Calculated properties

Within r2SCAN+rVV10, K₂BeVSe₄ (Fddd) is found to have a N(EF) of 0.31 per eV per atom. Within r²SCAN, Ag₆Zn (R3̄m) is found to have a lightness in the CIE L*a*b* color space of 98, an a* (CIELAB colour) of -1, a yellowness (b*) of 2 and a colour coordinate C* (CIELAB) of 2. Ni₄Rh₄Cu (I4/mmm) was studied in r²SCAN, where its on-site magnetic moment m_Ni equals 0.93 μB, its on-site magnetic moment m_Rh equals 0.94 μB and its on-site magnetic moment m_Cu equals 0.09 μB. WP₄O₁₂ (C2/m) was studied in r2SCAN+U shifted to the HSE06 gap, where its long-wavelength limit of the optical refractive index n∞ equals 1.59, its high-frequency relative permittivity equals 2.54, its real refractive index (589 nm) equals 1.63, its Δn (long-wavelength limit) equals 0.089, its birefringence Δn at 589 nm equals 0.131 and its optical absorption edge at 1 μm⁻¹ (direct transitions only) equals 3.06 eV.